Calculated properties

PET-OMAD-S+D3(BJ) (machine-learned potential) predicts that ScSiSe₃ (P3̄1m) has a volume of 22 Å³/atom. LDA predicts that LiF₂H (R3̄m) has a volume of 8 Å³/atom. PBEsol predicts that AuSbAs (P2₁3) has a volume of 22 Å³/atom. MACE-MPA-0 (machine-learned potential) gives Nb4W2CoNi (R-3m) (-1% biaxial strain in the (0001) plane) a volume of 16 Å³/atom. MACE-MPA-0 (machine-learned potential) predicts that Ti₂Si₅C₇ (R3m) has a volume of 11 Å³/atom. r2SCAN predicts that CoCu₄Ti₇ (Cmm2) has a volume of 15 Å³/atom. PET-OMat-S (machine-learned potential) predicts that In2GaP2As (Immm) (at 10 GPa) has a volume of 18 Å³/atom. PBEsol predicts that KVCl6 (F-43m) has a volume of 27 Å³/atom. r2SCAN gives PbSnSTe (P2₁/m) a volume of 30 Å³/atom. AM05 gives Lu₃Zn₄Si₂ (P6̄2m) a volume of 17 Å³/atom. PBEsol predicts that CoIr2Ge4 (C2/m) has a volume of 15 Å³/atom. PET-OMAD-S (machine-learned potential) gives CuAlTe2 (I-42d) (+1.5% biaxial strain in the (001) plane) a volume of 27 Å³/atom. r2SCAN gives InGa₄PAs₄ (R3m) (at 6 GPa) a volume of 22 Å³/atom. PET-MAD-S 1.6 (machine-learned potential) gives CdHg₃MgSe₅ (Imm2) a volume of 29 Å³/atom. r2SCAN predicts that Ga4AlSb5 (Cm) (+1.5% uniaxial strain along [0001]) has a volume of 29 Å³/atom. r2SCAN gives YFeIrSi₂ (I4̄m2) (+2% biaxial strain in the (001) plane) a volume of 16 Å³/atom. PBEsol predicts that Ta₂IrNi₈ (C2/m) has a volume of 12 Å³/atom. MACE-MPA-0 (machine-learned potential) predicts that Sc2WMo (P4mm) has a volume of 19 Å³/atom. r2SCAN gives Ti₅Pb₃ (P6₃/mcm) (+2.4% uniaxial strain along [0001]) a volume of 20 Å³/atom. PBEsol predicts that Si₂GeC₃ (Cm) (Cm order with 50% unlike pairs) has a volume of 11 Å³/atom. r2SCAN predicts that ErCuGe (P63/mmc) has a volume of 19 Å³/atom. PBEsol predicts that NbMn3Ga2C2 (P3m1) (spins alternating (11-20) planes) has a volume of 12 Å³/atom. MACE-MPA-0 (machine-learned potential) gives Co₃NiAl₂ (Cm) (+1.6% biaxial strain in the (100) plane) a volume of 12 Å³/atom. r2SCAN gives Sn4GeSi3 (Cm) (+1.6% biaxial strain in the (001) plane) a volume of 28 Å³/atom.